Simulation summary

formula & space group & system & functional & remark & result \\
\hline
Ta$_{7}$NbC$_{4}$ & P3m1 & carbon-site germanium (site 4 of 4), 1 in 16 & hybrid DFT (HSE06) & - & calculated gap between the highest occupied and lowest unoccupied levels 0.000 eV \\
La$_{4}$InGa$_{2}$ & R-3m & indium-site magnesium, 1 in 4 & DFT (r2SCAN) & - & substitution energy E$_{sub}$ 0.73 eV \\
CaCo$_{2}$Sn$_{2}$ & I4/mmm & (101) surface, 3.9 Å film & BEEF-vdW & - & magnetization M 0.40 μB per atom \\
Ag$_{4}$Al & I4/m & (110) surface, 9.0 Å film & WC & doubtful & mean density of states in a window of roughly ±0.2 eV centred on E$_{F}$ 0.317 states/eV per atom \\
Rh3Si & I4/mcm & - & hybrid DFT (HSE06) & - & mean density of states in a window of roughly ±0.2 eV centred on E$_{F}$ 0.612 states/eV per atom \\
Mn$_{2}$FePtPd$_{8}$ & Cm & - & HSE12s & - & magnetization M 1.27 μB per atom \\
AuIn$_{2}$ & P31m & gold-site palladium (site 1 of 2), 1 in 9 & TM & - & mean density of states in a window of roughly ±0.4 eV centred on E$_{F}$ 0.413 states/eV per atom \\
PtSbAs & P2$_{1}$/c & (001) surface, 6.3 Å film & hybrid DFT (HSE06) & - & electron work function 4.98 eV \\
PdNi$_{5}$ & P-3m1 & (10-10) surface, 8.8 Å film & MVS & - & mean density of states in a window of roughly ±0.2 eV centred on E$_{F}$ 1.622 states/eV per atom; spin polarisation near the Fermi level -82.52 %; maximum spin magnetic moment on a single atom 0.879 μB \\
HfNb$_{4}$MoN$_{6}$ & R3 & - & r²SCAN+SOC & - & mean density of states in a window of roughly ±0.4 eV centred on E$_{F}$ 0.181 states/eV per atom \\
Rb$_{3}$OI & P6$_{3}$/mmc & (11-20) surface, 15.4 Å film & hybrid DFT (HSE06) & - & surface energy 0.11 J/m2 \\
Ru2Ni3Cu2 & R3m & - & DFT (PBEsol) & - & mean density of states in a window of roughly ±0.4 eV centred on E$_{F}$ 1.253 states/eV per atom; spin polarisation near the Fermi level -12.27 %; maximum spin magnetic moment on a single atom 0.354 μB \\
LaAuAs & P6$_{3}$/mmc & arsenic-site silicon, 1 in 8 & DFT (r2SCAN) & - & mean density of states in a window of roughly ±0.4 eV centred on E$_{F}$ 0.609 states/eV per atom \\
Cu$_{2}$MnSiS$_{4}$ & I-42m & - & PET-OMat-S (machine-learned potential) & - & C$_{44}$ 41.63 GPa; Poisson's ratio from the Hill-averaged bulk and shear moduli 0.319; speed of sound (longitudinal, polycrystalline) 5.707 km/s; transverse acoustic velocity v$_{T}$ in polycrystalline form 2.940 km/s; Debye temperature derived from elastic moduli 370.4 K \\
Ca$_{8}$Pt$_{5}$Au & I-4 & neutral calcium vacancy (site 1 of 2), 28-atom cell & r²SCAN+SOC & - & mean density of states in a window of roughly ±0.4 eV centred on E$_{F}$ 0.390 states/eV per atom \\
V2WFe4Ga & Pmmm & - & DFT (r2SCAN) & doubtful & density ρ 9.256 g/cm³; average nearest-neighbor distance ⟨d$_{NN}$⟩ 2.542 angstrom; lattice constant a 3.046 angstrom; b-axis length 4.148 angstrom; c-axis lattice parameter 8.217 angstrom; avg. distance from V to its 8 NNs 2.565 angstrom \\
L12 Fe$_{3}$Ge & - & (311) surface, 5.4 Å film & DFT (r2SCAN) & - & surface energy 2.05 J/m2 \\
Ag$_{5}$Al$_{7}$ & Pm & silver-site gold (site 1 of 4), 1 in 10 & DFT (r2SCAN) & - & lattice constant a 6.282 angstrom; b-axis length 3.864 angstrom; c-axis lattice parameter 8.734 angstrom; doped-site bond distance d$_{avg}$, averaged over the 12 nearest neighbours 2.878 angstrom; relative variation of the volume per atom 0.054 % \\
Mg$_{2}$SeI$_{2}$ & - & selenium-site tellurium in a sheet, 1 in 9 & DFT (r2SCAN) & - & calculated maximum gap around the Fermi energy 3.173 eV; calculated gap between the highest occupied and lowest unoccupied levels 3.173 eV \\
NbVC & Pnma & - & vdW-DF3-opt2 & - & mean density of states in a window of roughly ±0.4 eV centred on E$_{F}$ 0.606 states/eV per atom \\
ZrRuAu$_{2}$ & P4/mmm & neutral nitrogen at an interstitial site, 32-atom cell, from the pure elements & DFT (PBEsol) & - & energy of formation 1.06 eV \\
L12 Co$_{3}$Pd & - & - & DFT (PBEsol) & - & Debye temperature derived from elastic moduli 481.3 K \\
Ru$_{2}$CuAl$_{3}$ & - & (010)-oriented film, about 12 Å thick ({110} on the underlying cubic axes) & rMS-RPBEl & - & mean density of states in a window of roughly ±0.2 eV centred on E$_{F}$ 0.354 states/eV per atom \\
Ta$_{5}$NbN$_{3}$ & R3 & tantalum-site antimony (site 3 of 3), 1 in 20 & r²SCAN+SOC & doubtful: it includes the strain energy of another functional's geometry & substitution energy E$_{sub}$ 3.40 eV \\
RuPtNi$_{2}$ & P4/mmm & (110) surface, 11.2 Å film & DFT (LDA) & - & electron work function 5.48 eV \\
L12 ScAl3 & Pm-3m & neutral Sc vacancy, 32-atom cell & WC & - & mean density of states in a window of roughly ±0.4 eV centred on E$_{F}$ 0.353 states/eV per atom \\
TaSiC$_{2}$ & R3m & neutral carbon vacancy (site 3 of 8), 48-atom cell & hybrid DFT (HSE06) & - & mean density of states in a window of roughly ±0.4 eV centred on E$_{F}$ 0.220 states/eV per atom \\
FePt4Ni4 & I4/mmm & - & EAM (force field) & - & G$_{VRH}$ 54.70 GPa; VRH Young's modulus 150.5 GPa; C$_{11}$ 299.1 GPa; C$_{12}$ 123.1 GPa; C$_{13}$ 178.2 GPa; C$_{33}$ 254.2 GPa \\
TiNiGeSi & Pmn2$_{1}$ & (100) surface, 3.8 Å film & DFT (PBEsol) & - & surface energy 1.44 J/m2 \\
GaBPSb & Cm & phosphorus-site silicon (next to 1 B), 1 in 6 & DFT (r2SCAN) & - & mean density of states in a window of roughly ±0.4 eV centred on E$_{F}$ 0.110 states/eV per atom \\
Co₂DySi₂ & I4/mmm, #139 & - & DFT (PBEsol) & - & mean density of states in a window of roughly ±0.2 eV centred on E$_{F}$ 1.446 states/eV per atom; spin polarisation near the Fermi level -59.46 %; maximum spin magnetic moment on a single atom 4.787 μB \\
Fr$_{3}$TeSe & P3 & neutral francium vacancy (site 2 of 2), 30-atom cell, from the pure elements & hybrid DFT (HSE06) & doubtful: it includes the strain energy of another functional's geometry & energy of formation 2.54 eV \\